1. interstitial O in a-InGaZnO4 at a reduced density of 5.53 g/cm³, at a site where it rests at charge 0 as a peroxide ion, with O bonded to Zn at 2.00 Å, In at 2.12 Å, Zn at 2.35 Å, In at 2.64 Å, and O bonded to In at 2.09 Å: HISS (remark: a learned potential made the glass; not checked against measurements, and a related check on crystals missed; one site in one model) (-2/0) defect level below the bottom of the conduction band 2.03 eV, (-2/0) defect level above the top of the valence band 1.39 eV